DFT results

Formula	Space group	Case	Functional	Remark	Result
Ge	-	Al in an interstitial position (Al_i), with the pure elements as reservoirs	r²SCAN with HSE06 band edges	an unsure finite-size correction; a lower state may be missing; not checked against measurements	defect formation energy at mid-gap 3.09 eV; ground-state defect charge for EF − EV = Eg/2 1 e
amorphous In-Ga-O with In:Ga = 1:1	-	O atom (bonded to 4 In; 3.28 Å from the defect) at an O vacancy (charge +2; the missing O was bonded to 2 In and 1 Ga; nearest metals Ga at 2.5 Å, In at 2.5 Å, In at 2.6 Å, Ga at 2.7 Å and In at 3.4 Å)	HSE06 on r²SCAN geometries	such values missed their lab check; a learned potential made the glass	¹⁷O C_Q -2.90 MHz
Mn segregated at the Σ3 (112)[1-10] symmetric tilt grain boundary in fcc Rh	-	substituting on the most compressed Rh site, one solute atom per 0.71 nm²	r2SCAN	this method missed its lab check	solute binding energy relative to a substitutional site in bulk Rh, negative if bound 0.05 eV
amorphous phase of InGaZnO4 (270 K/ps quench)	-	O atom (bonded to 2 In and 2 Zn at 1.93 to 2.13 Å), defect-free, quenched sample 7	LAK on r²SCAN geometries	such values missed their lab check; a learned potential made the glass	¹⁷O C_Q 2.95 MHz
hydroxyl-terminated beta-Ga2O3 (010) surface carrying 5.8 OH/nm² at terminal sites and 5.8 OH/nm² at bridging sites	-	C atom (in C9H24HfN3; bonded to 2 H, N and C; one of 3 alike) of the adsorbed product of the step O-H* + Hf(NEtMe)4 → O-Hf(NEtMe)3* + HNEtMe, coverage 0.73 per nm²	r²SCAN ΔSCF on r²SCAN+rVV10 geometries	not checked against measurements; the product may have lower forms	carbon 1s core-electron binding energy shift (ΔCEBE) from C bonded to 2 H, N and C in gaseous tetrakis(ethylmethylamino)hafnium -0.99 eV; initial-state part of the C 1s shift (relative to C bonded to 2 H, N and C in gaseous Hf(NEtMe)4) 0.05 eV; final-state (screening) part of the C 1s shift (relative to C bonded to 2 H, N and C in gaseous Hf(NEtMe)4) -1.04 eV
OH⁻ attack on a Ga(OH)2(H2O)-AsH2 cluster representing GaAs with Ga–As bond rupture in aqueous medium	-	1 further explicit water, etchant at 1 mol/L, an alternative to the lowest path found, hydrolysis	DLPNO-CCSD(T)/CBS//B3LYP-D4 plus ωB97M-V/SMD solvation	this method missed its lab check; the metal has fewer neighbors than in many solids, so may react far more easily than its film; the metal may hold too few waters; with so few waters the separated reactants lie too high, so the etchant seems too reactive; ωB97M-V's barriers on metals are below measured ones	Gibbs energy of activation at 25 °C taken as the largest increase from the reactants or any preceding minimum 127.5 kJ mol⁻¹
amorphous In-Ga-Zn-O (In:Ga:Zn = 1:3:2)	-	Zn atom (neighbours O at 1.90, 1.96, 1.98 and 2.05 Å; nearest metal Zn at 2.84 Å; 4.66 Å from the defect) at interstitial H (charge 0; as H on metal; nearest metals Zn at 1.6 Å, In at 2.2 Å, Ga at 2.5 Å, Ga at 3.1 Å and Ga at 3.2 Å)	HSE06 on r²SCAN geometries	a learned potential made the glass; the structure isn't a minimum in HSE06; the isotropic part lacks core polarization; this form is never the stable one in HSE06	isotropic ⁶⁷Zn hyperfine coupling constant -15.5 MHz; principal value of A(⁶⁷Zn) with the smallest magnitude -11.0 MHz; intermediate-magnitude ⁶⁷Zn A-tensor principal component -15.7 MHz; principal ⁶⁷Zn HFCC (largest in magnitude) -19.8 MHz
Ca3Pd2	No. 148	r2SCAN structure	r²SCAN + SOC	-	average carrier speed at the Fermi level 4.59 ×10⁵ m/s
ordered Hf0.5Zr0.5O2	No. 7	H–H defect pair (H_i–H_i), polar orthorhombic phase, Hf and Zr in alternate (001) planes, charge -1, spin 1/2, about C1 symmetry, nucleus: O with 1 H at 2.13 Å, 2 Hf at 2.13 to 2.20 Å and 2 Zr at 2.13 to 2.33 Å, 4.6 Å from the atom with the most spin	PBEsol on HSE06 geometries	this charge is never the stable one	a_iso(¹⁷O) -11.3 MHz; A_dip(¹⁷O) (A∥ = A_iso + 2A_dip) -5.37 MHz; nuclear quadrupole coupling constant of ¹⁷O -0.99 MHz; integrated spin magnetization in the atom's Voronoi volume 0.036 electrons
β-Si3N4	-	Si-site Zn (Zn_Si), charge 0, spin 1, about Cs symmetry, nucleus: Si with 4 N at 1.66 to 1.76 Å, 3.52 Å from the atom with the most spin, mean of 2 alike	HSE06	the isotropic part lacks core polarization	smallest-magnitude principal value of the ²⁹Si hyperfine tensor 2.60 MHz; ²⁹Si principal hyperfine coupling constant (intermediate in magnitude) 3.15 MHz; ²⁹Si HF tensor principal value Aii (largest in magnitude) 3.32 MHz
clean Ru(0001)	-	C atom (in CH3; bonded to 3 H, and to 3 Ru of the surface) of the adsorbed product of the step NMe2* → NMe* + CH3* (earlier: NMe2 is adsorbed alone), coverage 0.99 per nm²	r²SCAN ΔSCF on r²SCAN+rVV10 geometries	not checked against measurements; the product may have lower forms	core-level C 1s binding-energy shift (relative to C bonded to 3 H and N in gaseous HNMe2, after adding the adsorbate-free surface's work function) -2.19 eV; initial-state part of the C 1s shift (relative to C bonded to 3 H and N in gaseous HNMe2, after adding the adsorbate-free surface's work function) 1.60 eV; final-state (screening) part of the C 1s shift (relative to C bonded to 3 H and N in gaseous HNMe2, after adding the adsorbate-free surface's work function) -3.79 eV
alpha-GeTe	-	Ru in an interstitial position (Ru_i), with the pure elements as reservoirs	rev-vdW-DF2 with HSE06 band edges	a lower state may be missing; not checked against measurements	defect formation energy at mid-gap 1.42 eV; ground-state defect charge for EF − EV = Eg/2 -2 e
4H-SiC	-	Mn in an interstitial position (Mn_i), 4H polytype, charge +1, no free-carrier scattering, 1e20 defects/cm³, averaged over directions	PBEsol (partly with r²SCAN force constants) + T-matrix and Boltzmann transport	the same calculation in r2SCAN missed its lab check on dopants that give free carriers; the defect's scattering is probably a little low	300 K lattice thermal conductivity with phonon MFPs boundary-limited to 20 nm 24.0 W/(m·K); 300 K lattice thermal conductivity with phonon MFPs boundary-limited to 100 nm 52.0 W/(m·K); 300 K lattice thermal conductivity with phonon MFPs boundary-limited to 1000 nm 104 W/(m·K)
(001)-oriented polar orthorhombic Hf0.5Zr0.5O2 (space group Pca2_1) between short-circuited titanium-terminated TiN(111) electrodes	-	8 cation planes thick, ordered alloy, rock-salt TiN strained to fit the film, abrupt single-domain model, polarization counted from cubic fluorite, with 1/6 O added for each outermost cation at its top interface, at the top electrode	RPBE on r²SCAN+rVV10 geometries	the same calculation in r2SCAN+rVV10 missed its lab check; sensitive to spin; includes any change in the interface's bonding	electron barrier with polarization pointing away from the electrode minus that with it pointing toward the electrode -0.08 eV
Co23B6	No. 225	-	RPBE//rev-vdW-DF2	not checked against measurements; a lower electronic state may exist	enthalpy of formation at 298 K (harmonic approximation) -0.143 eV per atom
LuAu3Al7	No. 167	r2SCAN structure	PBEsol	-	resistivity–mean free path product for transport along a, constant-λ approximation 21.8 ×10⁻¹⁶ Ω m²; product of bulk resistivity and electron mean free path for current along c, with constant mean free path 47.8 ×10⁻¹⁶ Ω m²; ρ×λ figure of merit (constant mean free path, from the isotropic average of the conductivity tensor) 26.6 ×10⁻¹⁶ Ω m²
a-SiO2 of ordinary density, built by bond switching, containing one interstitial Cu atom	-	charge 0, mean over cells' lowest sites	HSE06 on r²SCAN geometries	not checked against measurements; the glass is a bond-switching model	insertion energy relative to an isolated Cu atom 0.15 eV
bare monoclinic HfO2(-111)	-	C atom (bonded to H, 2 C and Ru, and to Hf of the surface) of intact adsorbed Ru(EtCp)2, coverage 0.76 per nm²	HSE06 ΔSCF on r²SCAN+rVV10 geometries	its lab check passed, but had no case like this	C 1s XPS binding energy referred to the vacuum level of the surface before adsorption and calibrated to a single measured peak 289.83 eV
gaseous Ir(dmae)2	-	name: bis(2-dimethylaminoethoxo)iridium	binary-encounter-Bethe (BEB) theory on Hartree-Fock orbitals with an ωB97M-V threshold	not checked against measurements; its ionization threshold is unsure; Hartree-Fock's electronic state may differ from DFT's	total ionisation cross section σ_ion for 8 eV electrons 0.308 Å²; total ionisation cross section σ_ion for 10 eV electrons 0.960 Å²; total ionisation cross section σ_ion for 12 eV electrons 2.25 Å²; total ionisation cross section σ_ion for 15 eV electrons 5.05 Å²; total ionisation cross section σ_ion for 20 eV electrons 11.9 Å²; total ionisation cross section σ_ion for 30 eV electrons 22.7 Å²
amorphous In-Ga-Zn-O (In:Ga:Zn = 5:1:6)	-	O atom (bonded to 2 In and 2 Zn; to 2 In and 1 Zn without the defect; 2.57 Å from the defect) at interstitial H (charge -1; as H on metal; nearest metals In at 1.9 Å, Zn at 1.9 Å, Zn at 3.0 Å, In at 3.1 Å and In at 3.3 Å)	HSE06 on r²SCAN geometries	such values missed their lab check; a learned potential made the glass; usually not the lowest form at this charge	¹⁷O C_Q 3.55 MHz
dissociation of Sc(NH2)2⁺ into Sc(NH2) and NH2⁺ in the gas phase	-	-	ωB97M-V//ωB97X-D3(BJ)	not checked against measurements	ΔE_diss(0 K) 9.19 eV
MIM capacitor with TiN(001) electrodes, amorphous HfO2 and amorphous SiO2 dielectrics and 1.7 added O per nm²	-	interstitial F (1.8 Å into the amorphous HfO2 from the electrode's outer plane; nearest its centre are F at 0.0 Å, Ti at 2.0 Å and Hf at 2.1 Å) in a stack	PBEsol on r²SCAN geometries	atoms' shifts narrowly missed their lab check; one small model of the interface; includes a wider rearrangement of the stack	defect-induced initial-state Ti 2p CLS of a single atom at 2.0 Å from the centre of the defect 0.14 eV; defect-induced initial-state Hf 4f CLS of a single atom at 2.1 Å from the centre of the defect 0.36 eV; defect-induced initial-state O 1s CLS of a single atom at 2.3 Å from the centre of the defect -0.44 eV; defect-induced initial-state N 1s CLS of a single atom at 2.6 Å from the centre of the defect -0.20 eV; defect-induced initial-state O 1s CLS of a single atom at 2.7 Å from the centre of the defect -0.31 eV; defect-induced initial-state N 1s CLS of a single atom at 2.7 Å from the centre of the defect -0.14 eV
Mo(NH2)I adsorbed on the Mo/N-terminated (001) surface of β-Mo2N	-	-	optB88-vdW//rev-vdW-DF2	the same calculation in rev-vdW-DF2 missed its lab check; the program warned about an electronic state	formation energy relative to Mo(s), HI(g), NH3(g) and H2(g) -2.50 eV
Lu,Nb-codoped polar orthorhombic ZrO2 (Pca2₁) with 3.12% Lu and 3.12% Nb on the cation sites	-	stress-free, one quasi-random Zr30LuNbO64 cell	HSE06	not checked against measurements	Hill average of the bulk modulus, KH 202 GPa; Hill-averaged shear modulus 107 GPa
Cl-adsorbed Pt(111) (θ = 5.0 Cl/nm², initially adsorbate-free surface)	-	removal of one surface atom as PtCl2(g), 0.80 nm² cell	RPBE//r²SCAN+rVV10	not checked against measurements; an upper bound	removal energy at the easiest site found, with any ligands taken from the surface 2.25 eV
clean W(110)	-	reaction Hf(NMe2)4 → C8H23HfN4* + H* (by C-H scission; Hf(NMe2)4 = tetrakis(dimethylamido)hafnium) at a full inhibitor layer of trimethoxy(phenyl)silane (bound by SiPh(OMe)3 → SiC9H13O3* + ½ H2; 1.3 per nm²), less one molecule per cell,, 1.48 nm² cell, gas at 10 Pa	transition-state theory on rev-vdW-DF2//r²SCAN+rVV10	not checked against measurements; with estimated vibrations	Arrhenius activation energy of the reaction from the adsorbed state at 250 °C 0.35 eV; log10 of the rate constant from the adsorbed state in s⁻¹ at 250 °C 9.7; log10 of the reverse rate constant in s⁻¹ at 250 °C -0.5; log10 of the reactive uptake coefficient at 250 °C 0.0
ZnS	F-43m	inclusion of four hexagonally stacked layers on (111), both faces together	r2SCAN	-	expansion normal to the fault plane 0.037 angstrom; electron potential energy discontinuity at the fault, positive if higher on the cation-face side 0.044 eV
amorphous In-Ga-Zn-O (In:Ga:Zn = 2:2:1)	-	O atom (bonded to 2 In and 1 Ga; 3.55 Å from the defect) at interstitial H (charge -1; as a hydroxyl; nearest metals In at 2.6 Å, In at 2.8 Å, In at 2.9 Å, Ga at 3.0 Å and In at 3.1 Å)	LAK on r²SCAN geometries	such values missed their lab check; a learned potential made the glass; the structure isn't a minimum in HSE06; metals trap two of the electrons, and in HSE06 such forms are almost never as stable as charge +1; includes a lasting rearrangement of the glass	¹⁷O C_Q 5.73 MHz
clean InP(110)	-	reaction Ga (adatom) + In (top layer) → Ga (top layer) + In (adatom) (incorporation of an adatom), 1.47 nm² cell	r²SCAN+rVV10	charges from the smooth valence density	Bader charge of the Ga atom (as an adatom) 0.36 e; Bader charge of the Ga atom (in the top layer) 0.79 e
Zn at the Σ13 (510)[001] symmetric tilt grain boundary in bcc Mo	-	substituting on the most open Mo site, one solute atom per 0.76 nm²	r2SCAN	this method missed its lab check	solute binding energy relative to a substitutional site in bulk Mo, negative if bound -0.27 eV
0.781 at.% Te-substituted Si (Fd-3m, impurity density 3.9×10²⁰ cm⁻³)	-	periodic array of neutral dopants, at the undoped r2SCAN lattice, no spin-orbit coupling	LAK on r²SCAN geometries	not checked against measurements	ΔEV on doping (host-core aligned) -0.040 eV; valence-band-edge spectral weight after doping 99 %; Te contribution to the valence band maximum 1.1 %; CBM shift upon doping, with host-core alignment -0.125 eV; spectral weight retained by the conduction band edge 78 %; projection of the CBM state onto Te 8.8 %
Sr,Ta-codoped polar orthorhombic ZrO2 (Pca2₁) with 3.12% Sr and 6.25% Ta on the cation sites	-	stress-free, one quasi-random Zr29Ta2SrO64 cell, single domain, axis 1 the long one and 3 along the polarization as counted from fluorite	HSE06	not checked against measurements	stiffness matrix element C11 327 GPa; stiffness matrix element C22 388 GPa; stiffness matrix element C33 379 GPa; stiffness matrix element C23 127 GPa; stiffness matrix element C13 94 GPa; stiffness matrix element C12 127 GPa